DFT results

According to HISS, a Na(Al) center in α-aluminum(III) oxide (M_tot = 3 μ_B at q = +1, M_tot = 2 μ_B at q = 0) (remark: the spin is unsure; such values missed their lab check) has a lattice relaxation energy in charge state +1, starting from the relaxed structure of charge state 0 of 1.48 eV, a Huang–Rhys S of the final charge state +1 after a vertical transition at the geometry of charge state 0 of 21, a ħΩ (charge +1, +1/0 configuration coordinate) of 64 meV, a lattice relaxation energy in charge state 0, starting from the relaxed structure of charge state +1 of 1.62 eV, a Huang–Rhys S of the final charge state 0 after a vertical transition at the geometry of charge state +1 of 22 and a ħΩ (charge 0, +1/0 configuration coordinate) of 68 meV.

At the DFT-HSE06 level, the Y(Hf)–H(i) pair in monoclinic hafnium(IV) oxide (P21/c) (M_tot = 1 μ_B at q = +1, M_tot = 0 μ_B at q = 0) (remark: from an extrapolated curve; such values missed their lab check) shows a lattice relaxation energy in charge state +1, starting from the relaxed structure of charge state 0 of 1.02 eV and a Huang–Rhys S of the final charge state +1 after a vertical transition at the geometry of charge state 0 of 33.

According to r2SCAN with HSE06 band edges, an Y(Si) center in diamond cubic elemental silicon (remark: not converged with the cell's size; a charge may not be stable; unreliable, as a larger cell changes the relaxation energy greatly; this method missed its lab check on levels) has a reorganisation energy λ for hole capture by a centre of charge -1 of 0.22 eV.

According to DFT-HSE06, As on Si's site next to a vacancy of Si in 4H-SiC (P63mc) (on the hexagonal site of Si and the quasi-cubic site of Si, net spin 2 μB at charge +1 and 3 μB at charge 0, in a metastable form at charge +1) (remark: the same atoms are lower as another defect; may be a broken-symmetry spin state; the spin is unsure; such values missed their lab check) has a lattice relaxation energy in charge state +1, starting from the relaxed structure of charge state 0 of 0.27 eV, a Huang–Rhys S of the final charge state +1 after a vertical transition at the geometry of charge state 0 of 4.7, a ħΩ (charge +1, +1/0 configuration coordinate) of 46 meV, a lattice relaxation energy in charge state 0, starting from the relaxed structure of charge state +1 of 0.26 eV, a Huang–Rhys S of the final charge state 0 after a vertical transition at the geometry of charge state +1 of 4.6 and a ħΩ (charge 0, +1/0 configuration coordinate) of 44 meV.

According to DFT-HSE06, the Mg(Si)–Vac(O) pair in low quartz (silicon(IV) oxide) (spin state with total moment 0 μB for defect charge 0 and 1 μB for defect charge -1, metastable form of the defect at charge 0) (remark: it has rearranged away from the named sites; such values missed their lab check) has a lattice relaxation energy in charge state 0, starting from the relaxed structure of charge state -1 of 2.36 eV and a lattice relaxation energy in charge state -1, starting from the relaxed structure of charge state 0 of 2.92 eV.